Calculated properties

PBEsol on rescaled r2SCAN geometries predicts that an unsupported (110) film with a thickness of 2.26 nm, made of CuAl₂ (No. 140) (21 atomic planes, both surfaces truncated at the Al plane 1.35 Å above the next Al plane, current in the [001] direction at 300 K) (remark: not checked against measurements) has a ballistic conductance per width (Fermi level shifted by -0.2 eV) of 24.0 G₀/nm, a ballistic conductance per width (Fermi level shifted by -0.1 eV) of 24.7 G₀/nm, a ballistic conductance per width (Fermi level shifted by +0.1 eV) of 24.0 G₀/nm and a ballistic conductance per width (Fermi level shifted by +0.2 eV) of 24.4 G₀/nm.
r²SCAN predicts that an unsupported (110) film with a thickness of 0.76 nm, made of Cu (No. 225) (6 atomic planes, ordered array of 5.5 O adatoms per nm² on the upper surface, at 300 K, current flow in the [001] direction) (remark: not checked against measurements) has a ballistic conductance per width (Fermi level shifted by -0.2 eV) of 5.09 G₀/nm, a ballistic conductance per width (Fermi level shifted by -0.1 eV) of 5.95 G₀/nm, a ballistic conductance per width (Fermi level shifted by +0.1 eV) of 5.70 G₀/nm and a ballistic conductance per width (Fermi level shifted by +0.2 eV) of 5.57 G₀/nm.
r²SCAN gives an unsupported (0001) film with a thickness of 0.8 nm, made of MoP (No. 187) (5 atomic layers thick, Mo-terminated top and bottom, top side covered with 5.5 ordered N adatoms per nm², current in the [11-20] direction at 300 K) (remark: not checked against measurements) a ballistic conductance per width (Fermi level shifted by -0.2 eV) of 5.30 G₀/nm, a ballistic conductance per width (Fermi level shifted by -0.1 eV) of 4.57 G₀/nm, a ballistic conductance per width (Fermi level shifted by +0.1 eV) of 3.23 G₀/nm and a ballistic conductance per width (Fermi level shifted by +0.2 eV) of 3.98 G₀/nm.
PBEsol on rescaled r2SCAN geometries predicts that an unsupported (101) film with a thickness of 0.59 nm, made of MoSi₂ (No. 139) (6 atomic planes, both sides ending in Si 0.99 Å above the adjacent Mo plane as cut, ordered O overlayer adsorbed on the upper side at 7.4 atoms nm⁻², current in the [1-1-1] direction at 300 K) (remark: not checked against measurements) has a ballistic conductance per width (Fermi level shifted by -0.2 eV) of 3.53 G₀/nm, a ballistic conductance per width (Fermi level shifted by -0.1 eV) of 4.70 G₀/nm, a ballistic conductance per width (Fermi level shifted by +0.1 eV) of 2.83 G₀/nm and a ballistic conductance per width (Fermi level shifted by +0.2 eV) of 2.92 G₀/nm.
PBEsol on rescaled r2SCAN geometries gives an unsupported (111) film with a thickness of 1.33 nm, made of Ir (No. 225) (thickness 6 ML, temperature 300 K, current direction [1-21]) (remark: not checked against measurements) a ballistic conductance per width (Fermi level shifted by -0.2 eV) of 31.0 G₀/nm, a ballistic conductance per width (Fermi level shifted by -0.1 eV) of 31.0 G₀/nm, a ballistic conductance per width (Fermi level shifted by +0.1 eV) of 30.3 G₀/nm and a ballistic conductance per width (Fermi level shifted by +0.2 eV) of 28.4 G₀/nm.
PBEsol on rescaled r2SCAN geometries predicts that an unsupported (111) film with a thickness of 4.04 nm, made of NiSi₂ (No. 225) (39-atomic-layer slab, both surfaces Si-terminated, unrelaxed spacing of 0.78 Å to the subsurface Ni layer, T = 300 K, transport along [10-1]) (remark: not checked against measurements) has a ballistic conductance per width of 26.5 G₀/nm, a ballistic conductance per cross-sectional area of 0.508 ×10¹⁵ S/m², a ratio to the bulk's ballistic conductance per area of 0.869 and a ratio to the bulk's conductivity (at the same constant relaxation time) of 0.695.
PBEsol + non-self-consistent spin-orbit coupling on rescaled r2SCAN geometries gives an unsupported (110) film with a thickness of 0.7 nm, made of Ta (No. 229) (3 atomic planes, ordered array of 6.5 O adatoms per nm² on the upper surface, at 300 K, current flow in the [1-1-1] direction) (remark: not checked against measurements) a ballistic conductance per width of 8.23 G₀/nm, a ballistic conductance per cross-sectional area of 0.916 ×10¹⁵ S/m², a ratio to the bulk's ballistic conductance per area of 0.505, a ratio to the bulk's conductivity (at the same constant relaxation time) of 0.268 and a ratio to the clean film's ballistic conductance (along the same crystal direction) of 0.653.
RPBE on rescaled r2SCAN geometries predicts that an unsupported (111) film with a thickness of 0.61 nm, made of CoSi₂ (No. 225) (6 atomic planes, both sides ending in Si 0.77 Å above the adjacent Co plane as cut, ordered N overlayer adsorbed on the upper side at 8.2 atoms nm⁻², current in the [1-21] direction at 300 K) (remark: not checked against measurements) has a ballistic conductance per width of 5.29 G₀/nm, a ballistic conductance per cross-sectional area of 0.659 ×10¹⁵ S/m², a ratio to the bulk's ballistic conductance per area of 0.827, a ratio to the bulk's conductivity (at the same constant relaxation time) of 0.429 and a ratio to the clean film's ballistic conductance (along the same crystal direction) of 0.654.
PBEsol + non-self-consistent spin-orbit coupling on rescaled r2SCAN geometries gives an unsupported (010) film with a thickness of 0.9 nm, made of PtSi (No. 62) (thickness 5 ML, temperature 300 K, current direction [001]) (remark: not checked against measurements) a ballistic conductance per width (Fermi level shifted by -0.2 eV) of 3.07 G₀/nm, a ballistic conductance per width (Fermi level shifted by -0.1 eV) of 3.06 G₀/nm, a ballistic conductance per width (Fermi level shifted by +0.1 eV) of 3.09 G₀/nm and a ballistic conductance per width (Fermi level shifted by +0.2 eV) of 3.43 G₀/nm.
PBEsol + non-self-consistent spin-orbit coupling on rescaled r2SCAN geometries gives an unsupported (111) film with a thickness of 2.38 nm, made of Au (No. 225) (thickness 10 ML, temperature 300 K, current direction [10-1]) (remark: not checked against measurements) a ballistic conductance per width (Fermi level shifted by -0.2 eV) of 27.5 G₀/nm, a ballistic conductance per width (Fermi level shifted by -0.1 eV) of 27.7 G₀/nm, a ballistic conductance per width (Fermi level shifted by +0.1 eV) of 28.3 G₀/nm and a ballistic conductance per width (Fermi level shifted by +0.2 eV) of 28.7 G₀/nm.
RPBE on rescaled r2SCAN geometries predicts that an unsupported (110) film with a thickness of 1.05 nm, made of RuAl (No. 221) (thickness 5 ML, temperature 300 K, current direction [001]) (remark: not checked against measurements; functionals differ widely on its moments) has a ballistic conductance per width of 15.4 G₀/nm, a ballistic conductance per cross-sectional area of 1.12 ×10¹⁵ S/m², a ratio to the bulk's ballistic conductance per area of 0.901 and a ratio to the bulk's conductivity (at the same constant relaxation time) of 0.655.
RPBE on rescaled r2SCAN geometries gives an unsupported (110) film with a thickness of 3.04 nm, made of NiAl (No. 221) (15 atomic planes, ordered array of 8.6 F adatoms per nm² on the upper surface, at 300 K, current flow in the [001] direction) (remark: not checked against measurements) a ballistic conductance per width (Fermi level shifted by -0.2 eV) of 31.8 G₀/nm, a ballistic conductance per width (Fermi level shifted by -0.1 eV) of 33.1 G₀/nm, a ballistic conductance per width (Fermi level shifted by +0.1 eV) of 32.6 G₀/nm and a ballistic conductance per width (Fermi level shifted by +0.2 eV) of 32.6 G₀/nm.
PBEsol gives an unsupported (111) film with a thickness of 4.07 nm, made of Pt (No. 225) (thickness 18 ML, temperature 300 K, current direction [1-21]) (remark: not checked against measurements) a ballistic conductance per width of 93.9 G₀/nm, a ballistic conductance per cross-sectional area of 1.79 ×10¹⁵ S/m², a ratio to the bulk's ballistic conductance per area of 0.826 and a ratio to the bulk's conductivity (at the same constant relaxation time) of 0.707.
PBEsol on rescaled r2SCAN geometries gives an unsupported (111) film with a thickness of 0.37 nm, made of TiN (No. 225) (3 atomic layers thick, Ti-terminated top and bottom, current in the [1-21] direction at 300 K) (remark: not checked against measurements) a ballistic conductance per width (Fermi level shifted by -0.2 eV) of 5.03 G₀/nm, a ballistic conductance per width (Fermi level shifted by -0.1 eV) of 4.99 G₀/nm, a ballistic conductance per width (Fermi level shifted by +0.1 eV) of 5.16 G₀/nm and a ballistic conductance per width (Fermi level shifted by +0.2 eV) of 5.15 G₀/nm.
PBEsol on rescaled r2SCAN geometries predicts that a free-standing 1.1 nm thick (111) film of Rh (Fm-3m) (5 atomic layers, with 8 H atoms/nm² adsorbed in an ordered layer on the top face, 300 K, current along [10-1]) (remark: not checked against measurements; functionals differ widely on its moments) has a ballistic conductance per width (Fermi level shifted by -0.2 eV) of 24.4 G₀/nm, a ballistic conductance per width (Fermi level shifted by -0.1 eV) of 24.5 G₀/nm, a ballistic conductance per width (Fermi level shifted by +0.1 eV) of 23.1 G₀/nm and a ballistic conductance per width (Fermi level shifted by +0.2 eV) of 23.1 G₀/nm.
r²SCAN predicts that an unsupported (100) film with a thickness of 0.77 nm, made of NiSi (No. 62) (12 atomic planes, both sides ending in Si 0.87 Å above the adjacent Ni plane as cut, ordered Cl overlayer adsorbed on the upper side at 5.4 atoms nm⁻², current in the [010] direction at 300 K) (remark: not checked against measurements) has a ballistic conductance per width (Fermi level shifted by -0.2 eV) of 6.24 G₀/nm, a ballistic conductance per width (Fermi level shifted by -0.1 eV) of 5.72 G₀/nm, a ballistic conductance per width (Fermi level shifted by +0.1 eV) of 5.77 G₀/nm and a ballistic conductance per width (Fermi level shifted by +0.2 eV) of 4.62 G₀/nm.